Simulation summary

crystal; symmetry; theory; result
BiFePd₆; Fm3̄m, No. 225; r²SCAN; "electrons per atom (filled shells, Fe 3d) 6.3; band centre from the Fermi level (filled shells, Fe 3d) -4.04 eV; electrons per atom (filled shells, Pd 4d) 9.4; band centre from the Fermi level (filled shells, Pd 4d) -2.85 eV; electrons per atom (filled shells, Bi 6s) 1.7; band centre from the Fermi level (filled shells, Bi 6s) -11.76 eV"
BaO₁₂P₂W₂; P2₁/c, No. 14; r²SCAN; "electrons per atom (filled shells, O 2p) 4.9; band centre from the valence band top (filled shells, O 2p) -2.41 eV"
Au₄Sn₇Sr₃; C2/m, No. 12; r²SCAN; "electrons per atom (filled shells, Au 5d) 9.7; band centre from the Fermi level (filled shells, Au 5d) -5.01 eV; electrons per atom (filled shells, Sn 5s) 1.7; band centre from the Fermi level (filled shells, Sn 5s) -7.14 eV; electrons per atom (filled shells, Sn 5p) 2.9; band centre from the Fermi level (filled shells, Sn 5p) -2.94 eV"
Na₂PPd; Cmcm, No. 63; r²SCAN; "electrons per atom (filled shells, Pd 4d) 9.3; band centre from the Fermi level (filled shells, Pd 4d) -2.66 eV; electrons per atom (filled shells, P 3p) 4.2; band centre from the Fermi level (filled shells, P 3p) -2.12 eV"